Simulation summary

titanium molybdenum nitride TiMoN₂ (Pmmn, No. 59) by PET-OMat-S (machine-learned potential) => isotropic shear modulus μ (Hill approximation) 171.6 GPa, Hill-averaged Young's modulus 432.7 GPa, ν (Hill average) 0.261, polycrystalline longitudinal sound velocity 8.521 km/s, transverse acoustic velocity vT in polycrystalline form 4.846 km/s, ΘD (elastic) 750.4 K
LuNaPo₂ (R-3m, No. 166) by PET-MAD-S 1.6 (machine-learned potential) => isotropic shear modulus μ (Hill approximation) 19.92 GPa, Hill-averaged Young's modulus 49.18 GPa, elastic constant C11 71.75 GPa, elastic constant C12 19.22 GPa, elastic constant C13 15.19 GPa, elastic constant C33 43.73 GPa
TaZnAl (P4/nmm) by PET-OMat-S (machine-learned potential) => isotropic shear modulus μ (Hill approximation) 54.73 GPa, Hill-averaged Young's modulus 142.9 GPa, elastic constant C11 157.3 GPa, elastic constant C12 114.6 GPa, elastic constant C13 77.98 GPa, elastic constant C33 256.0 GPa
intermetallic AlYPd₂ (P4/mmm, No. 123) by PET-OMat-S (machine-learned potential) => isotropic shear modulus μ (Hill approximation) 31.71 GPa, Hill-averaged Young's modulus 86.21 GPa, elastic constant C11 122.7 GPa, elastic constant C12 77.05 GPa, elastic constant C13 98.16 GPa, elastic constant C33 149.6 GPa
C₂Hf₄PZn (P-6m2, No. 187) by MACE-MPA-0 (machine-learned potential) => isotropic shear modulus μ (Hill approximation) 82.86 GPa, Hill-averaged Young's modulus 203.8 GPa, elastic constant C11 254.6 GPa, elastic constant C12 90.29 GPa, elastic constant C13 69.70 GPa, elastic constant C33 181.9 GPa
Al₂CuGaGe₂Sc₃ (Amm2, No. 38) by PET-OMat-S (machine-learned potential) => isotropic shear modulus μ (Hill approximation) 52.62 GPa, Hill-averaged Young's modulus 131.9 GPa, ν (Hill average) 0.253, polycrystalline longitudinal sound velocity 5.672 km/s, transverse acoustic velocity vT in polycrystalline form 3.261 km/s, ΘD (elastic) 415.9 K
intermetallic Cu₆MgAl (P-6m2, No. 187) by PET-OMAD-S (machine-learned potential) => isotropic shear modulus μ (Hill approximation) 50.71 GPa, Hill-averaged Young's modulus 133.2 GPa, elastic constant C11 187.9 GPa, elastic constant C12 90.28 GPa, elastic constant C13 71.41 GPa, elastic constant C33 226.8 GPa
tetragonal platinum monosulfide by r²SCAN => isotropic shear modulus μ (Hill approximation) 35.59 GPa, Hill-averaged Young's modulus 98.70 GPa, elastic constant C11 214.8 GPa, elastic constant C12 58.33 GPa, elastic constant C13 128.2 GPa, elastic constant C33 322.9 GPa
Mg2SrS3 (P-3m1) by MACE-MPA-0 (machine-learned potential) => isotropic shear modulus μ (Hill approximation) 38.66 GPa, Hill-averaged Young's modulus 96.35 GPa, elastic constant C11 109.9 GPa, elastic constant C12 41.81 GPa, elastic constant C13 36.07 GPa, elastic constant C33 121.9 GPa
intermetallic Hf₂PtPd (Amm2, No. 38) by MACE-MPA-0 (machine-learned potential) => isotropic shear modulus μ (Hill approximation) 45.99 GPa, Hill-averaged Young's modulus 125.6 GPa, ν (Hill average) 0.365, polycrystalline longitudinal sound velocity 3.857 km/s, transverse acoustic velocity vT in polycrystalline form 1.776 km/s, ΘD (elastic) 224.2 K
Hg₄S₂Te₃Zn (R3m, No. 160) by PET-OMat-S (machine-learned potential) => isotropic shear modulus μ (Hill approximation) 15.57 GPa, Hill-averaged Young's modulus 41.31 GPa, elastic constant C11 62.80 GPa, elastic constant C12 26.99 GPa, elastic constant C13 25.75 GPa, elastic constant C33 76.49 GPa
B₃N₂P (P3m1, No. 156) by GFN1-xTB (tight binding) => isotropic shear modulus μ (Hill approximation) 221.1 GPa, Hill-averaged Young's modulus 519.6 GPa, elastic constant C11 554.3 GPa, elastic constant C12 89.74 GPa, elastic constant C13 107.8 GPa